Ba1 Cu1 Sc1 Se3 (P2_1/m, no. 11) by PBEsol (remark: doubtful: the gap is so narrow that the bands may be inverted) -> electron effective mass 0.50 m_e
Pb2 Se1 Sr1 Te2 (C2/m, no. 12) by PBEsol -> electron effective mass 0.18 m_e
CdI2-type SiS2 (P-3m1, no. 164), two-dimensional structure, 2 layers thick by r²SCAN+rVV10 -> electron effective mass 0.28 m_e
Ag4Ga4Se7S (P1) by HSE06 -> electron effective mass 0.13 m_e
Ba1 Br3 I3 Pb2 (P-6, no. 174) by PBEsol -> electron effective mass 0.68 m_e
F1 K1 Se2 Zr1 (P2_1/m, no. 11) by HLE16 (remark: doubtful) -> electron effective mass 1.11 m_e
Cl4 I1 Rb5 (I4/mmm, no. 139) by r2SCAN -> electron effective mass 0.43 m_e
Ga1 Ge1 Sb1 Se1 (P3m1, no. 156), two-dimensional structure, 2 layers thick by rVV10 (remark: doubtful: the gap is so narrow that the bands may be inverted) -> electron effective mass 0.11 m_e
BiInSb2Se6 (Cm), sheet, 1 layer by r²SCAN+D3(BJ) -> electron effective mass 0.17 m_e
Al1 O2 Rb1 (I-42d, no. 122) by r²SCAN+D3(BJ)-ATM -> electron effective mass 0.39 m_e
Al2 Mg1 Se4 (I-42m, no. 121) by SCAN -> electron effective mass 0.21 m_e
GaB4As5 (Imm2) by PBEsol (remark: doubtful: the gap is so narrow that the bands may be inverted) -> electron effective mass 0.28 m_e
Cs2ScInO4 (P2/m) by PBEsol -> electron effective mass 0.41 m_e
Mo3 S2 Se8 W2 (Cm, no. 8), two-dimensional structure, 2 layers thick by HSE06+D3(BJ) -> electron effective mass 0.43 m_e
Hf1 S6 Sn1 Zr1 (R3, no. 146) by r²SCAN+D3(BJ)+SOC -> electron effective mass 0.57 m_e
Ge1 N8 Si4 Sn1 (Pm, no. 6) by TPSS -> electron effective mass 0.42 m_e
Y2BiSbO6 (R3) by mBJ -> electron effective mass 0.77 m_e
LuAlTa2O8 (P2) by r2SCAN -> electron effective mass 2.45 m_e
Ca1 Na1 P1 (F-43m, no. 216) by r2SCAN -> electron effective mass 0.66 m_e
Mo2 S2 Se1 Te1 (Pm, no. 6), two-dimensional structure, 2 layers thick by r2SCAN -> electron effective mass 0.57 m_e
As1 Ru1 Sb1 (P2_1/c, no. 14) by r2SCAN -> electron effective mass 0.72 m_e
Cd1 Te3 Zn2 (Imm2, no. 44) by r²SCAN+D4 -> electron effective mass 0.11 m_e
I1 O2 Pb1 Sb1 (Cmcm, no. 63) by r2SCAN (remark: doubtful: two programs disagree under PBEsol) -> electron effective mass 0.36 m_e
CaOCl (C2/m), sheet, 2 layers by HSE06+D3 -> electron effective mass 0.81 m_e